DFT results

Compound  Theory  Remark  Result
P4132 Mo3Al2C(100) on P63/mmc Ru(0001)  r2SCAN+rVV10  -  interfacial work of separation 4.59 J/m²; minimum interfacial distance 2.06 angstrom; junction contact potential -0.81 eV
Fm-3m Mg2Si(111) on P42/nmc Zn3P2(101)  r2SCAN+rVV10  -  interfacial work of separation 1.04 J/m²; minimum interfacial distance 2.41 angstrom; interface dipole potential -1.24 eV
Fm-3m TbAs(100)/P6/mmm LaGa2(10-11)  r2SCAN+rVV10  -  interfacial work of separation 1.36 J/m²; minimum interfacial distance 2.57 angstrom; junction contact potential 0.27 eV
F-43m AlP(100) on Fdd2 Ag2O3(010)  r2SCAN+rVV10  -  interfacial work of separation 7.43 J/m²; minimum interfacial distance 1.55 angstrom; interface dipole potential -0.21 eV
In(101) on YB6(111) (calcium hexaboride structure)  r2SCAN+rVV10  -  interfacial work of separation 0.96 J/m²; W_adh (upper limit 2 × metal surface energy) 0.96 J/m²; equilibrium interfacial distance d_0 2.27 angstrom
I4/mcm CuAl2(211)/Pm-3m LaZn(100)  r2SCAN+rVV10  -  interfacial work of separation 2.48 J/m²; minimum interfacial distance 2.43 angstrom; junction contact potential 0.19 eV
Fm-3m Ag(111) on Fd-3m LuIr2(111)  r2SCAN+rVV10  -  interfacial work of separation 2.70 J/m²; minimum interfacial distance 2.68 angstrom; junction contact potential 0.44 eV
P63/mmc Ti2AlN(0001) on P63/mmc Al5C3N(0001)  r2SCAN+rVV10  this method failed a lab check: work of separation  interfacial work of separation 2.11 J/m²
R-3m Sb2Te3(0001)/Fm-3m Xe(111)  r2SCAN+rVV10  -  interfacial work of separation 0.17 J/m²; minimum interfacial distance 4.38 angstrom; interface dipole potential 0.13 eV
I-4 Ni3P(110) on P4mm PbTiO3(100)  r2SCAN+rVV10  this method failed a lab check: work of separation  interfacial work of separation 1.16 J/m²
P6_3/mmc Cd(0001)/Cmcm AgCuS(001)  r2SCAN+rVV10  this method failed a lab check: work of separation  interfacial work of separation 1.15 J/m²
F-43m ZnTe(110) on Pnma GeSe(001)  r2SCAN+rVV10  -  interfacial work of separation 0.27 J/m²; minimum interfacial distance 2.48 angstrom; interface dipole potential 0.08 eV
Cmcm ScGe2(010)/P6_3/mcm Hf5Al3N(10-10)  r2SCAN+rVV10  -  interfacial work of separation 3.26 J/m²; minimum interfacial distance 2.42 angstrom; junction contact potential 0.33 eV
Im-3m Fe(100)/P6_3/mmc Os(10-10)  r2SCAN+rVV10  -  interfacial work of separation 5.50 J/m²; minimum interfacial distance 2.47 angstrom; junction contact potential -1.30 eV
R-3 ZnTiO3(10-14)/F-43m ZnTe(110)  r2SCAN+rVV10  -  interfacial work of separation 0.55 J/m²; minimum interfacial distance 1.98 angstrom; interface dipole potential -0.01 eV
TiTe3 in bilayer form  r2SCAN+rVV10  this method failed a lab check: work of separation  work of adhesion 0.406 J/m²
Pnma Ca2Si(001)/I4/mmm Sr3Ti2O7(001)  r2SCAN+rVV10  -  interfacial work of separation 0.93 J/m²; minimum interfacial distance 2.23 angstrom; interface dipole potential 1.40 eV
R-3m PtCoO2(01-12) on P63/mmc PtSn(10-10)  r2SCAN+rVV10  -  interfacial work of separation 1.46 J/m²; minimum interfacial distance 2.22 angstrom; junction contact potential 0.55 eV
Fm-3m NdN(100) on I4/m Ba2CaWO6(001)  r2SCAN+rVV10  -  interfacial work of separation 1.24 J/m²; minimum interfacial distance 1.99 angstrom; interface dipole potential -0.78 eV
TiAl(101) on AlF3(11−20) (rhombohedral trifluoride structure)  r2SCAN+rVV10  this method failed a lab check: a work of adhesion's change between two substrates  interfacial work of separation 0.80 J/m²; W_adh (upper limit 2 × metal surface energy) 0.80 J/m²; wetting angle θ 127 deg
Fm-3m NiSi2(110)/P2_1/c ZnAs2(100)  r2SCAN+rVV10  this method failed a lab check: work of separation  interfacial work of separation 0.95 J/m²
Fm-3m MgSe(100) on P213 ZrOS(110)  r2SCAN+rVV10  -  interfacial work of separation 0.86 J/m²; minimum interfacial distance 2.00 angstrom; interface dipole potential -0.36 eV
Fm-3m CaS(100)/P2_1/c La2SiO5(10-1)  r2SCAN+rVV10  -  interfacial work of separation 0.88 J/m²; minimum interfacial distance 2.25 angstrom; interface dipole potential 0.22 eV
I4/mmm MoSi2(001)/Fm-3m GeTe(100)  r2SCAN+rVV10  this method failed a lab check: work of separation  interfacial work of separation 1.41 J/m²
Cu(111) on RhSi(001) (FeSi structure)  r2SCAN+rVV10  -  interfacial work of separation 2.85 J/m²; W_adh (upper limit 2 × metal surface energy) 2.85 J/m²; wetting angle θ 57 deg; equilibrium interfacial distance d_0 1.93 angstrom
I-4 Ti3Ge(100)/Fm-3m NaH(100)  r2SCAN+rVV10  this method failed a lab check: work of separation  interfacial work of separation 1.17 J/m²
film of Y(0001) on TiAl-terminated antiperovskite-type Ti3AlC(001)  r2SCAN+rVV10  -  interfacial work of separation 2.34 J/m²; W_adh (upper limit 2 × metal surface energy) 2.34 J/m²; wetting angle θ 20 deg; equilibrium interfacial distance d_0 2.58 angstrom
Pm-3m LaPd3(100)/I4_1/amd MoB(001)  r2SCAN+rVV10  -  interfacial work of separation 3.65 J/m²; minimum interfacial distance 2.10 angstrom; junction contact potential 0.12 eV
Fm-3m RbI(100)/Pmc2_1 AlGaN2(010) [wurtzite (10-10)]  r2SCAN+rVV10  -  interfacial work of separation 0.69 J/m²; minimum interfacial distance 2.84 angstrom; interface dipole potential -1.51 eV
film of Zn(0001) on ZrO2(001) (tetragonal zirconia type)  r2SCAN+rVV10  this method failed a lab check: a work of adhesion's change between two substrates  interfacial work of separation 0.47 J/m²; W_adh (upper limit 2 × metal surface energy) 0.47 J/m²; wetting angle θ 101 deg
film of Au(111) on antifluorite-type Li2O(111)  r2SCAN+rVV10  this method failed a lab check: a work of adhesion's change between two substrates  interfacial work of separation 0.68 J/m²; W_adh (upper limit 2 × metal surface energy) 0.68 J/m²; wetting angle θ 116 deg
Fm-3m Ir(110)/P2_1/m PbTi3O7(100)  r2SCAN+rVV10  this method failed a lab check: work of separation  interfacial work of separation 1.30 J/m²